DFT results

* the reaction O3* → O2* + O* on Rh(211): optB88-vdW//rev-vdW-DF2 (remark: the same calculation in rev-vdW-DF2 missed its lab check; it probably has a faster way to split; no saddle, as the path falls straight to the products) energy barrier of the proposed pathway from the adsorbed reactant 0.03 eV, E_max(proposed path) − E(gas-phase reactant) -3.09 eV